| Compound | Space group | Case | Theory | Remark | Result | observed |
|---|---|---|---|---|---|---|
| GeSi3C3Sn | P3m1 | - | PET-OMat-S (machine-learned potential) | - | elastic constant C44 78.35 GPa; Poisson's ratio (Hill average) 0.243; Vickers hardness (empirical estimate) 12.21 GPa | - |
| Ti3MoSi2C6 | C2 | (100) surface plane, 14.5 Å slab | r²SCAN+D3(BJ) | - | density of states within about 0.2 eV of the Fermi level 0.294 states/eV per atom | - |
| In2NAs | R3m | H_i^× center, -2% biaxial strain in the (0001) plane of the ordered structure, 28-atom supercell | GGA-PBE | - | density of states within about 0.4 eV of the Fermi level 0.223 states/eV per atom | - |
| CaCuP | P63/mmc | Ge_P center, 1 in every 8 substituted | r²SCAN | - | density of states within about 0.4 eV of the Fermi level 0.131 states/eV per atom | - |
| NiAs-type PdSb | - | (11-20) surface plane, 12.3 Å slab | GGA-PBEsol | - | mean distance to the nearest neighbour 2.675 Å; distance between the film's outermost nuclei 10.22 Å; shortest distance between two atoms 2.602 Å | - |
| ilmenite-type LiNbO3 | - | (11-20) surface plane, 5.2 Å slab | GGA-PBEsol | - | electron affinity 3.48 eV | LiNbO3 (R3c): electron affinity 1.5 eV |
| Bi2Se2S | Pnma | - | r²SCAN | doubtful: the cell and its end members may not have kept one structure | energy of mixing from Bi2Se3 and Bi2S3 in the Pnma structure 7.716 meV/atom | - |
| CdI2-type TiTe2 | - | 2D slab, 5L | optB86b-vdW | - | density of states within about 0.2 eV of the Fermi level 0.504 states/eV per atom | - |